formula & symmetry & case & theory & remark & result \\
\hline
calcium disilicide & R-3m & Cl at an interstitial site neighboring the Si vacancy, 6c-site Si vacancy, first neighbor Si at 2.38 Å & r2SCAN meta-GGA & not checked against measurements & formation energy relative to the most stable Cl site in the extreme Ca-rich limit, where a native defect has zero formation energy 0.00 eV; formation energy relative to the most stable Cl site in the extreme Si-rich limit, where a native defect has zero formation energy 1.42 eV; formation energy above that of the most favorable Cl site, for chemical potentials at the middle of their allowed range 0.00 eV \\
titanium disilicide & Fddd & one extra Cl atom, on the Si sublattice, displacing the host Si, axes ordered a < b < c & RPBE & not checked against measurements; a lower pair with a displaced host atom isn't counted; may not be converged with the cell's size & formation energy relative to the most stable Cl site in the extreme Ti-rich limit, where a native defect has zero formation energy 3.17 eV; formation energy relative to the most stable Cl site in the extreme Si-rich limit, where a native defect has zero formation energy 1.78 eV; formation energy above that of the most favorable Cl site, for chemical potentials at the middle of their allowed range 2.33 eV \\
CoSi2 & Fm-3m & added Cl atom, having taken the site of one Co, which it pushed off & RPBE & not checked against measurements; probably only metastable against splitting into two defects & formation energy relative to the most stable Cl site in the extreme Co-rich limit, where a native defect has zero formation energy 0.56 eV; formation energy relative to the most stable Cl site in the extreme Si-rich limit, where a native defect has zero formation energy 1.20 eV; formation energy above that of the most favorable Cl site, for chemical potentials at the middle of their allowed range 0.75 eV \\
YSi & Cmcm & interstitial Cl & r2SCAN meta-GGA & not checked against measurements & formation energy relative to the most stable Cl site in the extreme Si-rich limit, where a native defect has zero formation energy 0.68 eV \\
Al6Re & Cmcm & off-center substitutional Cl at the Re site & RPBE & not checked against measurements; a lower pair with a displaced host atom isn't counted; may depend on the cell's size & formation energy relative to the most stable Cl site in the extreme Al-rich limit, where a native defect has zero formation energy 0.00 eV; formation energy relative to the most stable Cl site in the extreme Re-rich limit, where a native defect has zero formation energy 1.74 eV; formation energy above that of the most favorable Cl site, for chemical potentials at the middle of their allowed range 0.47 eV \\